Simulation summary

Within ωB97M-V//ωB97X-D3(BJ), gaseous PdO(OH) (name: hydroxooxopalladium) is found to have a Pd(4d) character of the attached electron's orbital at the anion's equilibrium geometry of 47 %, an O(2p) character of the attached electron's orbital at the anion's equilibrium geometry of 23 %, a Pd(5s) character of the attached electron's orbital at the anion's equilibrium geometry of 15 %, a fraction of the relaxed anion's excess-electron orbital outside the occupied free-atom shells of 16 % and a root-mean-square (RMS) radius of the orbital occupied by the extra electron in the geometry-optimized anion of 1.5 Å.